Formula	Space group	Theory	Im ε_inter at ħω = 3 eV	Im ε_inter at ħω = 5 eV
hexagonal Ta2Co3Si	P63/mmc, #194	r²SCAN	20	10